Computed values

We ran PET-OMat-S (machine-learned potential) on RuPt6Ni (space group P4/mmm) and found that its cell volume per atom is 14.8 Å^3/atom. We ran HSE06+D3(BJ) on AsFCl2 (space group Cm) (at 1 GPa) and found that its calculated VBM–CBM gap is 4.39 eV.